Computed values

Task: estimate the HSE06 ΔSCF on r²SCAN+rVV10 geometries result for a C atom (bonded to 3 H and Si; one of 3 alike) of intact adsorbed SiMe3(NMe2) on amorphous Al2O3 surface at a coverage of 7.2 F atoms per nm² (areal coverage of 0.90 per square nanometer) (remark: its lab check passed, but had no case like this; one small patch, and a learned potential made the glass; the surface is metastable, as it has a lower form; a bond of the surface opens).
Answer: C 1s core-electron binding energy (CEBE) from the adsorbate-free substrate's vacuum level on a scale anchored to one measured line 290.72 eV

Q: What does r²SCAN ΔSCF on r²SCAN+rVV10 geometries give for a C atom (bonded to 3 H and C) of intact adsorbed butanal on a-Si3N4 with 4.3 NH2/nm² and 4.3 NH/nm² (areal coverage of 0.86 per square nanometer) (remark: its lab check passed, but had no case like this; one small patch, and a learned potential made the glass; the surface is metastable, as it has a lower form; at best metastable, as a reacted form is lower)?
A: The C 1s core-electron binding energy (CEBE) from the adsorbate-free substrate's vacuum level on a scale anchored to one measured line is 289.69 eV.